DFT results

At the DFT (PBEsol) level, BaMg$_{2}$O$_{3}$(100) in Immm (3.5 Å slab) shows a surface energy of 1.1 J/m².